Computed values

formula; symmetry; system; method; remark; result
monoclinic InAl7N8; Cm; iron in an interstitial position (Fe_i), ordered alloy, Fe chemical potential of -0.05 eV with respect to elemental iron; r2SCAN with HSE06 band edges; "a lower state may be missing; not checked against measurements"; "charge-state +2 formation energy (EF at the VB maximum) 0.34 eV; charge-state +1 formation energy (EF at the VB maximum) 2.77 eV; charge-state 0 formation energy (EF at the VB maximum) 6.21 eV; charge-state -1 formation energy (EF at the VB maximum) 11.00 eV; charge-state -2 formation energy (EF at the VB maximum) 16.15 eV; E_form (EF at midgap) 4.87 eV"
amorphous Si3N4 with surface densities of 4.3 NH2 and 4.3 NH per nm²; -; "MoCl5 adsorbed on a full inhibitor layer of dichlorodimethylsilane (bound by SiMe2Cl2 + H* → SiC2H6Cl* + HCl; 2.6 per nm²), less one molecule per cell,, 1.16 nm² supercell"; transition-state theory on r2SCAN+rVV10; "not checked against measurements; one patch of a glass that a learned potential made; the slab has a lower form; with estimated vibrations"; "Arrhenius activation energy Ea,des for desorption of the intact molecule, T = 400 °C 1.19 eV; log10 of the attempt frequency for molecular desorption in s⁻¹ at 400 °C 19.1; log10 of the first-order rate constant for molecular desorption in s⁻¹ at 250 °C 7.7; log10 of the first-order rate constant for molecular desorption in s⁻¹ at 400 °C 10.2; log10 of the first-order rate constant for molecular desorption in s⁻¹ at 550 °C 11.8"
surface reaction CHCHCCH2O_ads → CCHCCH2O_ads + H_ads on single-crystal Ru(10-11); -; -; optB88-vdW//rev-vdW-DF2; not checked against measurements; reaction energy for separately adsorbed reactants and products 0.01 eV
GaAs; -; cobalt substitutional on gallium (Co_Ga), defect conc. 1E20/cm3, q = -1, 3 unpaired e⁻, excl. free-carrier scattering; HSE06 (partly with r2SCAN force constants) + T-matrix and Boltzmann transport; "the same calculation in r2SCAN missed its lab check on dopants that give free carriers; leaves out scattering by the defect's spin or reorientation; the change in the bonds probably reaches beyond the atoms calculated"; "average phonon-defect scattering rate at 0.5 THz due to the mass difference only 0.00025 ns⁻¹; average phonon-defect scattering rate at 1 THz due to the mass difference only 0.0048 ns⁻¹; average phonon-defect scattering rate at 1.5 THz due to the mass difference only 0.036 ns⁻¹; average phonon-defect scattering rate at 2 THz due to the mass difference only 0.27 ns⁻¹; average phonon-defect scattering rate at 3 THz due to the mass difference only 1.2 ns⁻¹; average phonon-defect scattering rate at 4 THz due to the mass difference only 0.18 ns⁻¹"